When CrIrF6 [R-3] (at 600 K) is calculated with r2SCAN+U, the phonon thermal conductivity in the a direction inside one 100 nm grain is 5.4 W m-1 K-1, the lattice contribution to the thermal conductivity along b within one grain of size 100 nm is 5.4 W m-1 K-1 and the c-axis lattice thermal conductivity of a single 100 nm grain is 7.3 W m-1 K-1.
We ran r2SCAN on Rh2O3(II)-type In2O3 (at 600 K) and found that its phonon thermal conductivity in the a direction inside one 100 nm grain is 3.9 W m-1 K-1, its lattice contribution to the thermal conductivity along b within one grain of size 100 nm is 3.9 W m-1 K-1 and its c-axis lattice thermal conductivity of a single 100 nm grain is 3.8 W m-1 K-1.
When BiCrO6Te [P-31c, trigonal] (at 600 K) is calculated with r2SCAN+U, the phonon thermal conductivity in the a direction inside one 100 nm grain is 3.1 W m-1 K-1, the lattice contribution to the thermal conductivity along b within one grain of size 100 nm is 3.1 W m-1 K-1 and the c-axis lattice thermal conductivity of a single 100 nm grain is 2.3 W m-1 K-1.
When B2InMnO6 [P-1, triclinic] (at 600 K) is calculated with r2SCAN+U, the phonon thermal conductivity in the a direction inside one 100 nm grain is 5.6 W m-1 K-1, the lattice contribution to the thermal conductivity along b within one grain of size 100 nm is 4.6 W m-1 K-1 and the c-axis lattice thermal conductivity of a single 100 nm grain is 4.0 W m-1 K-1.